Simulation summary

| Crystal | Space group | Functional | Relative energy E_rel (reference: P21/c structure) [meV per atom] |
|---|---|---|---|
| hafnium(IV) oxide | P4₂/nmc, #137 | PET-OMat-S+D3(BJ) (machine-learned potential) | 44.64 |